Simulation summary

| compound | case | functional | remark | energy relative to the polar Pca21 phase [meV per formula unit] |
|---|---|---|---|---|
| antipolar orthorhombic (Pbca) ZrO2 with Al on 12.5% of the cation sites and compensating vacancies on 3.12% of the O sites, with the dopants clustered on neighbouring sites | stress-free, Zr28Al4O62 cell | PBEsol | not checked against measurements | -3.6 |
| t-phase HfO2 (space group P42/nmc) with 9.38 cation% Sc and 9.38 cation% P | stress-free, one quasi-random Hf26Sc3P3O64 cell | PBEsol | the same calculation in r2SCAN+rVV10 missed its lab check; the tetragonal cell is distorted, and is tetragonal only on average | -118.4 |
| antipolar Pbca phase of ZrO2 with Zn and Mo substituted on 3.12% and 3.12% of the cation sites, respectively | stress-free, one quasi-random Zr30ZnMoO64 cell | r2SCAN+rVV10 | not checked against measurements | -12.8 |
| monoclinic (P21/c) Hf0.5Zr0.5O2 with Tm on 6.25% of the cation sites and compensating vacancies on 1.56% of the O sites | stress-free, one quasi-random Hf15Zr15Tm2O63 cell | r2SCAN+rVV10 | not checked against measurements | -30.2 |
| antipolar orthorhombic Pbca Hf0.75Zr0.25O2 with a calcium cation fraction of 3.12% and a compensating oxygen-vacancy concentration of 1.56% of O sites | stress-free, one quasi-random Hf23Zr8CaO63 cell | PBEsol | not checked against measurements | -15.1 |
| antipolar orthorhombic (Pbca) ZrO2 with Sr on 3.12% of the cation sites, compensating vacancies on 1.56% of the O sites and uncompensated vacancies on 3.12% of the O sites | stress-free, one quasi-random Zr31SrO61 cell | PBEsol | not checked against measurements | -9.6 |
| tetragonal (P42/nmc) ZrO2 with Sr on 3.12% of the cation sites and W on 3.12% of the cation sites | stress-free, one quasi-random Zr30SrWO64 cell | r2SCAN | the same calculation in r2SCAN+rVV10 missed its lab check | 9.9 |
| (Sc, W) co-doped monoclinic HfO2 (P21/c) with 6.25% Sc and 3.12% W on the cation sites | stress-free, one quasi-random Hf29Sc2WO64 cell | HSE06 on r2SCAN+rVV10 geometries | not checked against measurements | -67.6 |
| antipolar orthorhombic (Pbca) Hf0.5Zr0.5O2 with Sc on 6.25% of the cation sites and P on 6.25% of the cation sites | stress-free, one quasi-random Hf14Zr14Sc2P2O64 cell | HSE06 on r2SCAN+rVV10 geometries | not checked against measurements | 14.4 |
| Pbcn-phase Hf0.75Zr0.25O2 with Ti substituting 6.25% of the cations | stress-free, one quasi-random Hf23Zr7Ti2O64 cell | LDA | not checked against measurements | 109.3 |
| tetragonal P42/nmc phase of ZrO2 with Y (12.5% of cation sites) and Ge (6.25% of cation sites), charge-balanced by vacancies on 3.12% of the O sublattice | stress-free, one quasi-random Zr26Y4Ge2O62 cell | HSE06 on r2SCAN+rVV10 geometries | the same calculation in r2SCAN+rVV10 missed its lab check; the polar phase is strongly distorted | -44.1 |
| La-substituted m-phase HfO2 (P21/c), cation-site fraction 12.5%, compensating vacancies on 3.12% of the O sites, dopants clustered on neighbouring sites | stress-free, Hf28La4O62 cell | r2SCAN+rVV10 | not checked against measurements; the polar phase is strongly distorted | -5.2 |
| tetragonal P42/nmc Hf0.25Zr0.75O2 with La substituting 12.5% of the cation sites and charge-compensating vacancies on 3.12% of the O sites | stress-free, one quasi-random Zr21Hf7La4O62 cell | PBEsol | the same calculation in r2SCAN+rVV10 missed its lab check; the polar phase is strongly distorted; the tetragonal cell is distorted, and is tetragonal only on average | -30.8 |
| nonpolar orthorhombic Pbcn Hf0.5Zr0.5O2 co-doped with 3.12% Y on the cation sublattice and 1.56% H on the anion sublattice | stress-free, one quasi-random Zr16Hf15YO63H cell | r2SCAN | not checked against measurements | 56.5 |
| La-substituted, O-deficient nonpolar orthorhombic HfO2 (Pbcn), with La on 6.25% of the cation sites, compensating vacancies on 1.56% and uncompensated vacancies on 1.56% of the O sites | stress-free, one quasi-random Hf30La2O62 cell | PBEsol | not checked against measurements | 73.8 |
| monoclinic (P21/c) ZrO2 with Nb on 6.25% of the cation sites and N on 3.12% of the anion sites | stress-free, one quasi-random Zr30Nb2O62N2 cell | LDA | not checked against measurements | -46.9 |
| tetragonal P42/nmc ZrO2 co-doped with Sc on 3.12% of cation sites and Cl on 1.56% of anion sites | stress-free, one quasi-random Zr31ScO63Cl cell | r2SCAN | the same calculation in r2SCAN+rVV10 missed its lab check; the tetragonal cell has distorted in this method | 36.1 |
| antipolar orthorhombic (Pbca) ZrO2 with Eu on 12.5% of the cation sites and compensating vacancies on 3.12% of the O sites | stress-free, one quasi-random Zr28Eu4O62 cell | HSE06 on r2SCAN+rVV10 geometries | not checked against measurements; a more distorted form of the stress-free polar phase is lower | -8.2 |
| (Sr, W) co-doped monoclinic HfO2 (P21/c) with 3.12% Sr and 3.12% W on the cation sites | stress-free, one quasi-random Hf30SrWO64 cell | PBEsol | not checked against measurements | -51.0 |
| non-polar orthorhombic (Pbcn) HfO2 with Se on 1.56% of the anion sites | stress-free, Hf32O63Se cell | r2SCAN | not checked against measurements | -4.5 |
| antipolar Pbca phase of HfO2 with Al and P substituted on 3.12% and 3.12% of the cation sites, respectively | stress-free, one quasi-random Hf30AlPO64 cell | r2SCAN | not checked against measurements; a more distorted form of the stress-free polar phase is lower | 0.4 |
| antipolar orthorhombic (Pbca) Hf0.5Zr0.5O2 with Ba on 3.12% of the cation sites and Ta on 6.25% of the cation sites | stress-free, one quasi-random Zr15Hf14Ta2BaO64 cell | LDA | not checked against measurements | -17.5 |
| Si-Ce co-doped Pbcn HfO2 (6.25 cat.% Si, 6.25 cat.% Ce) | stress-free, one quasi-random Hf28Si2Ce2O64 cell | PBEsol | not checked against measurements | 31.2 |
| monoclinic (P21/c) HfO2 with La on 3.12% and Y on 3.12% of cation sites and compensating vacancies on 1.56% of O sites | stress-free, one quasi-random Hf30LaYO63 cell | HSE06 on r2SCAN+rVV10 geometries | not checked against measurements | -50.9 |